According to r²SCANh, O48Rh8SbSr16Ta7 (space group I4/m, no. 87) has a calculated band gap with spin-orbit coupling of 2.29 eV, a density of 7.32 g/cm³ and an energy above competing phases of 3 meV/atom.
At the HSEsol level, Cd8Mg8OSe7Te8 (space group P1, no. 1) shows a calculated band gap with spin-orbit coupling of 0.98 eV, a density of 4.85 g/cm³ and an energy above competing phases of 139 meV/atom.
At the r²SCANh level, Au7O32ScSr20 (space group I-42m, no. 121) shows a calculated band gap with spin-orbit coupling of 2.79 eV, a density of 6.80 g/cm³ and an energy above competing phases of 33 meV/atom.
At the r²SCANh level, Ag40AlS32Sb7 (space group Cm, no. 8) shows a calculated band gap with spin-orbit coupling of 1.54 eV, a density of 6.03 g/cm³ and an energy above competing phases of 21 meV/atom.
According to HSE06, Ge8Te7S (space group P-1) has a calculated band gap with spin-orbit coupling of 0.74 eV.
According to r²SCANh, Y18Cu6TiSi5S42 (space group R3) has a calculated band gap with spin-orbit coupling of 2.48 eV, a density of 4.03 g/cm³ and an energy above competing phases of 7 meV/atom.
According to HSE06, Ga8HgO48Se16Sr3 (space group P1, no. 1) has a calculated band gap with spin-orbit coupling of 4.17 eV, a density of 4.79 g/cm³ and an energy above competing phases of 3 meV/atom.
At the HSEsol level, Cd12Mg3SrTe16 (space group I-43m, no. 217) shows a calculated band gap with spin-orbit coupling of 1.58 eV, a density of 5.32 g/cm³ and an energy above competing phases of 36 meV/atom.
At the r²SCANh level, Ag8Ga7InS32Zn16 (space group I-42m, no. 121) shows a calculated band gap with spin-orbit coupling of 2.64 eV, a density of 4.44 g/cm³ and an energy above competing phases of 12 meV/atom.
At the HSE06 level, BaSr11V24O72 (space group Pm) shows a calculated band gap with spin-orbit coupling of 4.32 eV.
At the HSE06 level, Ba15CaO64Ti24 (space group Cm, no. 8) shows a calculated band gap with spin-orbit coupling of 4.32 eV.
According to r²SCANh, Al15InMg24N32 (space group P1, no. 1) has a calculated band gap with spin-orbit coupling of 3.85 eV, a density of 3.29 g/cm³ and an energy above competing phases of 111 meV/atom.